First-principles data

- La3 P1 Sb2 (P-3m1), NSP calculation: r2SCAN+rVV10 volumetric mass density 5.93 g/cc, E<sub>coh</sub> per atom 5.23 eV atom⁻¹, D(E<sub>F</sub>) 0.083 per eV per atom
- Bi2 O16 Te2 W3 (C2/c), neutral tellurium vacancy: r2SCAN+rVV10 change in total supercell magnetisation on introducing a vacancy 2 Bohr magnetons
- Ca-Zn-Ga compound Ca<sub>3</sub>Zn<sub>3</sub>Ga<sub>8</sub> (Immm), (012) face: r2SCAN meta-GGA WF 3.67 eV
- barium palladium hafnium oxide BaPdHf<sub>7</sub>O<sub>16</sub> (P1), (1-20) face: r2SCAN meta-GGA (remark: may be polar) surface energy 0.96 J m-2